When Hf3Zn5 (Cmcm) is calculated with ab initio molecular dynamics (r²SCAN, at a learned potential's melting point), the V_solid at the calculated melting point T_m (ab initio MD) is 17.70 A^3/atom.
When BaZn (Pm-3m) is calculated with ab initio molecular dynamics (r²SCAN, at a learned potential's melting point), the V_solid at the calculated melting point T_m (ab initio MD) is 35.17 A^3/atom.